orthorhombic SnPtV2Sb2 in Cmcm, no. 63
functional: r2SCAN meta-GGA
theoretical density: 8.67 g/cm3
energy relative to the most stable decomposition products: 165 meV atom⁻¹
atomization energy per atom: 4.12 eV atom⁻¹
total density of states (TDOS) at EF: 0.55 per eV per atom

La3Y2Si5 in C2/m
functional: r2SCAN meta-GGA
remark: the magnetic order is undecided
net magnetic moment μ: 0.0 μ_B/atom

monoclinic AlSr2SbO5 in Pc, no. 7
functional: r2SCAN meta-GGA
net magnetic moment μ: 0.0 μ_B/atom

triclinic Mo2VO5 in P-1, no. 2
functional: r²SCAN+U
remark: not an altermagnet
current spin polarization along the optimal direction: 0.00 %
maximum altermagnetic spin splitting: 0.00 eV
mean altermagnetic band splitting: 0.000 eV

monoclinic Mo3AlO6 in C2/m, no. 12
functional: r2SCAN meta-GGA
net magnetic moment μ: 0.0 μ_B/atom

orthorhombic V3Rh7O20 in Cmmm, no. 65
functional: r2SCAN meta-GGA
V/N: 10 Å³/atom

Y4MnN5 in C2/m
functional: r2SCAN meta-GGA
theoretical density: 5.91 g/cm3
energy relative to the most stable decomposition products: 11 meV atom⁻¹
atomization energy per atom: 6.04 eV atom⁻¹

monoclinic TaHfLaO6 in P21/m, no. 11
functional: r²SCAN+rVV10
ΔEf: -3.6 eV atom⁻¹

SmBe2ScS5 in Cm
functional: r²SCAN+rVV10
remark: 4f moments left out; the magnetic order is undecided
maximum local magnetic moment: 0.19 μ_B
μ0M: 0.00 T
magnitude of the spin polarisation P at the Fermi energy: 13 %
E(lowest non-FM order) − E(FM): 2 meV per magnetic atom

tetragonal AlPa2C2 in I4/mmm, no. 139
functional: r2SCAN meta-GGA
net magnetic moment μ: 0.0 μ_B/atom

orthorhombic BiSn2Al in Pmm2, no. 25
functional: r²SCAN+rVV10
ΔEf: 0.1 eV atom⁻¹

orthorhombic Ca2SBr2 in Pnma, no. 62
functional: r²SCAN+rVV10
net magnetic moment μ: 0.0 μ_B/atom

antifluorite Li2Se in Fm-3m
functional: r2SCAN meta-GGA
modulus of elasticity in shear: 28 GPa
tensile modulus: 67 GPa

beta-Sn in I41/amd
functional: r2SCAN meta-GGA
modulus of elasticity in shear: 25 GPa
tensile modulus: 66 GPa
lab value: shear modulus 19 GPa (single crystal), Young's modulus 50 GPa (β, 298 K)

tetragonal ZnRhW2 in P4/nmm, no. 129
functional: r2SCAN meta-GGA
ΔEf: -0.2 eV atom⁻¹

monoclinic Al4W2Si (114) surface in C2/m, no. 12
functional: r2SCAN meta-GGA
WF: 4.5 eV

VMoC in P21/c
functional: r2SCAN meta-GGA
V/N: 12 Å³/atom

KFeO2 in P31c
functional: HSE06 hybrid DFT
calculated smallest direct band-gap energy Eg,dir: 3.65 eV

ZnInGeN3 in Pna21
functional: r2SCAN meta-GGA
theoretical density: 6.43 g/cm3
energy relative to the most stable decomposition products: 36 meV atom⁻¹
atomization energy per atom: 3.91 eV atom⁻¹

hexagonal InHgSc in P63/mmc, no. 194
functional: r2SCAN meta-GGA
remark: the magnetic order is undecided
net magnetic moment μ: 0.0 μ_B/atom

orthorhombic MoHfTe5 in Pmn21, no. 31, no spin
functional: r²SCAN+rVV10
theoretical density: 7.69 g/cm3
atomization energy per atom: 4.12 eV atom⁻¹
total density of states (TDOS) at EF: 0.219 per eV per atom

Ag7Mg7Fe3AlO3F27 in P3
functional: r2SCAN meta-GGA
modulus of elasticity in shear: 37 GPa
tensile modulus: 97 GPa

LiB2C5N in Amm2
functional: r2SCAN meta-GGA
V/N: 9 Å³/atom

orthorhombic Zr6O2N (001) surface in Pnnm, no. 58
functional: r2SCAN meta-GGA
WF: 2.9 eV

monoclinic Ga3Zr5Ac in C2/m, no. 12
functional: the learned potential PET-MAD, at its own relaxed structure and not DFT's
mean atomic volume of the MLFF-optimized structure: 22.83 Å³/atom
formation energy ΔEf with structures relaxed and evaluated by a machine-learned interatomic potential: -0.470 eV atom⁻¹
formation energy with respect to competing phases, with relaxations and energies from the same ML interatomic potential: 70 meV atom⁻¹

In3Ge2 in P-3
functional: r2SCAN meta-GGA
calculated energy band gap: 0.0 eV

monoclinic SnFe2Ni3O8 in P2/m, no. 10
functional: r²SCAN+U
V/N: 11 Å³/atom

orthorhombic NbPdAgO4 in Pmna, no. 53
functional: r2SCAN meta-GGA
theoretical density: 6.94 g/cm3
energy relative to the most stable decomposition products: 77 meV atom⁻¹
atomization energy per atom: 5.12 eV atom⁻¹

tetragonal WAl2O6 in P42/mnm, no. 136
functional: r2SCAN meta-GGA
modulus of elasticity in shear: 144.3 GPa
tensile modulus: 361 GPa

SrAlO2F in P63/mmc
functional: r2SCAN meta-GGA
net magnetic moment μ: 0.0 μ_B/atom

tetragonal Fe20V3Ta5Lu2 in I-4m2, no. 119
functional: r2SCAN meta-GGA
theoretical density: 10.21 g/cm3
atomization energy per atom: 5.24 eV atom⁻¹
total density of states (TDOS) at EF: 0.933 per eV per atom

CdFe2Te4 in Pc
functional: r2SCAN meta-GGA
theoretical density: 5.48 g/cm3
energy relative to the most stable decomposition products: 89 meV atom⁻¹
atomization energy per atom: 2.93 eV atom⁻¹